DFT results

Task: estimate the DFT (PBEsol) result for BiGaWO6 (bismuth gallium tungsten oxide) (space group P312, no. 149).
Answer: bulk modulus 145 GPa

Task: estimate the DFT (PBEsol) result for the Pt-Cu-Al compound Pt2CuAl4 (space group C2/m, no. 12).
Answer: bulk modulus 141 GPa

Task: estimate the DFT-LDA result for ScSb (space group P63/mmc) (started as wurtzite).
Answer: bulk modulus 58 GPa
In the lab, ScSb (Fm-3m) shows a bulk modulus of 58 GPa.

Task: estimate the hybrid DFT (HSE06) result for Sc2InS (scandium indium sulfide) (space group R-3m, no. 166).
Answer: bulk modulus 82 GPa

Q: What does AM05 give for Ag6Si (silver silicide) (space group P4/mmm, no. 123)?
A: The bulk modulus is 106 GPa.

Q: What does SevenNet-l3i5 (machine-learned potential) give for the Ca-Pd-Bi compound CaPd6Bi (space group Cmmm, no. 65) (Cmmm order)?
A: The bulk modulus is 115 GPa.

Task: estimate the DFT (PBEsol) result for SrCd2Sb2 (strontium cadmium antimonide) (space group P-3m1, no. 164).
Answer: bulk modulus 43 GPa

Task: estimate the DFT (PBEsol) result for the Li-Zr-Pd compound LiZrPd2 (space group P6_3/mmc, no. 194).
Answer: bulk modulus 125 GPa

Task: estimate the rev-vdW-DF2 result for SrIn2O4 (strontium indium oxide) (space group I4/mmm, no. 139).
Answer: bulk modulus 119 GPa

Q: What does DFT (PBEsol) give for Li2Ba2AsBi (space group P-6m2)?
A: The bulk modulus is 34 GPa.

Task: estimate the DFT (PBEsol) result for the Y-Sc-Pt-Pd compound Y5ScPt3Pd3 (space group Imm2, no. 44).
Answer: bulk modulus 114 GPa

Task: estimate the MACE-MPA-0 (machine-learned potential) result for the Eu-In compound EuIn2 (space group Imma, no. 74).
Answer: bulk modulus 37 GPa

Task: estimate the SevenNet-l3i5 (machine-learned potential) result for Bi4 In7 P1 Sb2 (space group R3m, no. 160).
Answer: bulk modulus 39 GPa

Q: What does PET-OMat-S (machine-learned potential) give for Ga1 Hf4 In1 Pt4 Sb2 (space group I-4, no. 82)?
A: The bulk modulus is 138 GPa.

Task: estimate the SevenNet-l3i5 (machine-learned potential) result for YScAl2N4 (yttrium scandium aluminum nitride) (space group R3m, no. 160).
Answer: bulk modulus 193 GPa

Task: estimate the DFT (r2SCAN) result for the Ru-Ir compound Ru4Ir5 (space group I4/mmm, no. 139).
Answer: bulk modulus 361 GPa

Task: estimate the DFT (r2SCAN) result for Ge1 Pt1 Te1 (space group Pca2_1, no. 29).
Answer: bulk modulus 119 GPa

Task: estimate the MACE-MPA-0 (machine-learned potential) result for C15 TaCo2.
Answer: bulk modulus 241 GPa

Q: What does DFT (r2SCAN) give for Al5MoRh4 (space group P4/mmm) (on the lattice of Ti5MoRh4)?
A: The bulk modulus is 129 GPa.

Q: What does DFT (PBEsol) give for the Ag-Pt-Au compound AgPtAu6 (space group I4/mmm, no. 139) (on the lattice of MgPtAu6)?
A: The bulk modulus is 181 GPa.

Q: What does MACE-MPA-0 (machine-learned potential) give for Ge1 O8 Si2 Ti1 (space group Pm, no. 6)?
A: The bulk modulus is 233 GPa.

Q: What does EAM (force field) give for the Fe-Pd-Pt compound FePd4Pt4 (space group C2/m, no. 12)?
A: The bulk modulus is 261 GPa.

Task: estimate the PET-OMAD-S (machine-learned potential) result for the V-Ir compound V5Ir (space group Cmmm, no. 65).
Answer: bulk modulus 213 GPa

Task: estimate the DFT (PBEsol) result for the Cu-Hf compound CuHf (space group Pm-3m, no. 221).
Answer: bulk modulus 142 GPa